Computed values

## orthorhombic Pt3NiSi4 (space group Cmc21), (001) in-plane biaxial strain of -3%
DFT-LDA results
electronic density of states near the Fermi level (within about 0.4 eV): 0.267 states/eV per atom